First-principles data

We ran PBEsol+DMFT on tetragonal barium cobalt silicide (BaCoSi) (P4/nmm) and found that its largest lasting moment of a d shell in the paramagnet is 0.085 μB, its largest instantaneous moment of a d shell is 1.351 μB and its mass enhancement of the quasiparticles is 1.108.
We ran hybrid DFT (HSE06) on the (11-20) surface of LaYPS (R3m) (8.1 Å film) and found that its density of states within about 0.2 eV of the Fermi level is 0.385 states/eV per atom.
When tetragonal Ce4TeSe3Cl4 (I4mm) is calculated with GAM, the density of states within about 0.4 eV of the Fermi level is 2.269 states/eV per atom, the spin polarisation near the Fermi level is 98.94 % and the largest spin moment on one atom is 1.108 μB.
When the (10-10) surface of rhombohedral PdNiCu2 intermetallic (R-3m) (6.7 Å thick film) is calculated with HISS, the net magnetic moment is 0.25 μB/atom.